Calculations on NiSbSe in No. 31 with DFT-r2SCAN yield a formation energy of -0.32 eV/atom.
Calculations on YAu5Al2 in No. 71 with DFT-r2SCAN yield a formation energy of -0.52 eV/atom.